MoW3Pt4 (space group Fmm2)
functional: BLYP
remark: doubtful: it includes the strain energy of another functional's geometry
ΔE_mix vs. Pmma MoPt and Pmma WPt: -1.756 meV per atom